Crystal, Symmetry, Case, Functional, Integrated spin magnetization in the atom's Voronoi volume [electrons]
monoclinic InGaZnO₄, No. 10, "rhodium substituting for gallium, Ga and Zn ordered in rows, charge +1, spin 1/2, about Cs symmetry, nucleus: Rh with 5 O at 1.86 to 2.05 Å, part of the defect and with the most spin", DD-PBE0 on HSE06 geometries, 0.652